fluorinated rutile SnO2(110), with 4.7 terminal F and 4.7 bridging F per nm², etch step *SnF + HF(g) → *SnF-F + H (on 1 O) (HF splitting its H-F bond), 1.29 nm² slab model by r2SCAN+rVV10 (remark: sensitive to the slab's thickness) => Sn-F distance at the transition state (a bond that the reaction forms) 2.09 Å, scissile F–H bond length in the transition structure 1.13 angstrom, lower limit on the imaginary-mode frequency ν_i at the saddle point 384 cm⁻¹
H-Si(100) surface (2×1, 1 H on each dimer atom), etch step (*Si)2(*SiH)SnF + HF(g) + H2O(g) → (*Si)2SnF2 + *SiH2 + H2O(g) (HF breaking the Sn-Si dimer bond, with H2O as the proton's relay; Sn in place of the reacting Si atom), 1.18 nm² slab model by r2SCAN+rVV10 => Sn-F distance at the transition state (a bond that the reaction forms) 2.05 Å, O-H distance at the transition state (a bond that the reaction forms) 1.05 Å, Si-H distance at the transition state (a bond that the reaction forms) 1.95 Å, scissile F–H bond length in the transition structure 1.36 angstrom, scissile O–H bond length in the transition structure 1.13 angstrom, scissile Sn–Si bond length in the transition structure 3.43 angstrom